Simulation summary

[HSE06+D3(BJ)] monoclinic SO₃ in P2₁/c, +1.5% (001) biaxial strain (remark: without LO-TO splitting): maximum zone-center phonon frequency (no LO-TO splitting) = 1562 cm-1
[PET-OMat-S (machine-learned potential)] tetragonal MgSe in P4₂/mnm (remark: without LO-TO splitting): maximum zone-center phonon frequency (no LO-TO splitting) = 302 cm-1
[r2SCAN+rVV10] orthorhombic NaSnBr₃ in Cmc2₁, +0.5% (010) biaxial strain (remark: without LO-TO splitting): maximum zone-center phonon frequency (no LO-TO splitting) = 190 cm-1
[rVV10] AcF2I in P-3m1, -1.6% uniaxial strain along [1-100] (remark: without LO-TO splitting): maximum zone-center phonon frequency (no LO-TO splitting) = 334 cm-1
[MACE-MPA-0 (machine-learned potential)] orthorhombic AuCuS in Cmcm, with the lattice vectors of AgCuS (remark: without LO-TO splitting): maximum zone-center phonon frequency (no LO-TO splitting) = 322 cm-1
[DFT-PBEsol] tetragonal CaCdSi in P4/nmm (remark: without LO-TO splitting): maximum zone-center phonon frequency (no LO-TO splitting) = 264 cm-1
[DFT (r2SCAN)] tetragonal Ba₂LuO₃F in P4/nmm (remark: without LO-TO splitting): maximum zone-center phonon frequency (no LO-TO splitting) = 572 cm-1
[PET-OMat-S (machine-learned potential)] MnCoZn4 in P4/mmm, -2% uniaxial strain along [100] (remark: without LO-TO splitting): maximum zone-center phonon frequency (no LO-TO splitting) = 239 cm-1
[SevenNet-0 (machine-learned potential)] CsLaTi2O6 in C2/m (remark: without LO-TO splitting): maximum zone-center phonon frequency (no LO-TO splitting) = 790 cm-1
[DFT-PBEsol] tetragonal Mo₃Cu₂Al in P4/mmm (remark: without LO-TO splitting): maximum zone-center phonon frequency (no LO-TO splitting) = 354 cm-1
[DFT (r2SCAN)] hexagonal KCuSe in P6₃/mmc (remark: without LO-TO splitting): maximum zone-center phonon frequency (no LO-TO splitting) = 188 cm-1
[rVV10] monoclinic InGa₅Te₃Se₃ in Cm, uniaxially strained by +2% along [010], zero transverse strain (remark: without LO-TO splitting): maximum zone-center phonon frequency (no LO-TO splitting) = 264 cm-1
[DFT (r2SCAN)] Ta2Si in I4/mcm, +1.2% biaxial strain in the (110) plane (remark: without LO-TO splitting): maximum zone-center phonon frequency (no LO-TO splitting) = 423 cm-1
[DFT (r2SCAN)] monoclinic In₂SnBi₂ in C2/m, -0.5% (100) biaxial strain (remark: without LO-TO splitting): maximum zone-center phonon frequency (no LO-TO splitting) = 114 cm-1
[hybrid DFT (HSE06)] orthorhombic ordered Si₀.₅Ge₀.₁₂₅Sn₀.₃₇₅ in Pmm2, +1.6% (010) biaxial strain (remark: without LO-TO splitting): maximum zone-center phonon frequency (no LO-TO splitting) = 436 cm-1
[DFT-PBEsol] MgZnS2 in I-42d (remark: without LO-TO splitting): maximum zone-center phonon frequency (no LO-TO splitting) = 352 cm-1
[PET-MAD-S 1.6 (machine-learned potential)] orthorhombic ordered MoAs₀.₅P₀.₅ in Pmn2₁ (remark: without LO-TO splitting): maximum zone-center phonon frequency (no LO-TO splitting) = 385 cm-1
[DFT (r2SCAN)] trigonal Rb₂LiIrBr₆ in P3̄m1, with the lattice vectors of Cs₂LiIrBr₆ (remark: without LO-TO splitting): maximum zone-center phonon frequency (no LO-TO splitting) = 266 cm-1
[DFT-PBEsol] tetragonal HfRh₂Fe in P4/mmm (remark: not the ground state; without LO-TO splitting): maximum zone-center phonon frequency (no LO-TO splitting) = 227 cm-1
[r2SCAN+D3(BJ)] orthorhombic H₅NBr₂ in Imm2, with the lattice vectors of H₅NCl₂ (remark: without LO-TO splitting): maximum zone-center phonon frequency (no LO-TO splitting) = 3303 cm-1
[DFT-PBEsol] tetragonal YTi₂Rh₃ in P4/mmm (remark: without LO-TO splitting): maximum zone-center phonon frequency (no LO-TO splitting) = 279 cm-1
[PET-OMat-S (machine-learned potential)] monoclinic Ga₄Al₂N₄SbP in Cm, biaxially strained by +3% in the (100) plane, cell otherwise fixed (remark: without LO-TO splitting): maximum zone-center phonon frequency (no LO-TO splitting) = 573 cm-1
[DFT (r2SCAN)] Rb2HfBr6 in I4/m (remark: without LO-TO splitting): maximum zone-center phonon frequency (no LO-TO splitting) = 204 cm-1
[SevenNet-0 (machine-learned potential)] cubic Ta₃PtN in Pm3̄m, with the lattice vectors of V₃PtN (remark: without LO-TO splitting): maximum zone-center phonon frequency (no LO-TO splitting) = 541 cm-1